Calculated properties

Calculations on Co6Ge5SiZr (P-6m2, No. 187) (uniaxially strained by +1% along [1-100]) with PBEsol yield a lattice constant a of 5.014 Å, a c-axis lattice parameter of 7.642 Å, a ρ of 8.397 g/cm^3, a mean nearest-neighbour distance of 2.403 Å, a distance from zirconium to the closest atom in its first coordination shell of 2.607 Å and a longest Zr bond length in the first coordination shell of 3.168 Å.
With PBE+U, we obtain for AgAuO4V2 (Ama2, No. 40) a lattice constant a of 24.95 Å, a b lattice parameter of 5.338 Å and a c-axis lattice parameter of 3.122 Å.
With PBE, we obtain for CO8SiSn2 (C2, No. 5) ((100) biaxial strain, ε = +3%) a lattice constant a of 6.724 Å, a b lattice parameter of 7.005 Å, a c-axis lattice parameter of 7.541 Å, a ρ of 3.793 g/cm^3, a mean nearest-neighbour distance of 1.599 Å and a distance from tin to the closest atom in its first coordination shell of 1.965 Å.
Calculations on C6Hf2NbTa3 (Pm, No. 6) ((001) biaxial strain, ε = -3%) with r2SCAN yield a lattice constant a of 5.373 Å, a b lattice parameter of 3.102 Å, a c-axis lattice parameter of 7.974 Å, a ρ of 13.30 g/cm^3, a mean nearest-neighbour distance of 2.216 Å and a distance from niobium to the closest atom in its first coordination shell of 2.220 Å.
Calculations on Al13Os4 (C2/m, No. 12) (uniaxially strained by +1.5% along [100]) with PBE yield a lattice constant a of 17.98 Å, a b lattice parameter of 4.225 Å, a c-axis lattice parameter of 7.801 Å, a ρ of 6.928 g/cm^3, a mean nearest-neighbour distance of 2.574 Å and a distance from aluminum to the closest atom in its first coordination shell of 2.509 Å.
In experiments on unstrained BiCuOSe (ZrCuSiAs type, P4/nmm), a = 3.927, c = 8.929 Å and the density is 8.9 g/cm³ (298 K, theoretical density from lattice parameters). Calculations on BiCuOSe (P4/nmm, No. 129) ((110) biaxial strain, ε = -3%) with PBEsol yield a lattice constant a of 3.898 Å, a c-axis lattice parameter of 8.621 Å, a ρ of 9.335 g/cm^3, a mean nearest-neighbour distance of 2.389 Å, a distance from selenium to the closest atom in its first coordination shell of 2.463 Å and a longest Se bond length in the first coordination shell of 2.463 Å.
Calculations on O2SnZn (Pm, No. 6) (at a pressure of 12 GPa) with r2SCAN+D3(BJ) yield a lattice constant a of 4.549 Å, a b lattice parameter of 3.146 Å, a c-axis lattice parameter of 10.73 Å, a ρ of 7.042 g/cm^3, a mean nearest-neighbour distance of 2.025 Å and a distance from zinc to the closest atom in its first coordination shell of 1.966 Å.
Experimentally, Cu2HgSe4Sn (I-42m) has a = 5.825 Å (tetragonal) and a density of 6.514 g/cm³ (tetragonal, calculated from X-ray lattice parameters). With PBEsol, we obtain for stannite Cu2HgSe4Sn a lattice constant a of 5.826 Å, a c-axis lattice parameter of 11.42 Å, a ρ of 6.532 g/cm^3 and a mean nearest-neighbour distance of 2.453 Å.